Simulation summary

At the r²SCAN level, tin at a Σ5 coincidence-site-lattice symmetric tilt boundary in fcc Rh, (310) plane and [001] tilt axis (on Rh sites, solute coverage 4.38 atoms/nm²) (remark: the solute changed the boundary's structure) shows a shortest Sn–Rh interatomic distance of 2.70 Å, a Bader charge of the Sn solute of 0.82 e and an extra boundary-normal displacement of the grains compared with the clean boundary (positive = expansion) of 0.18 Å.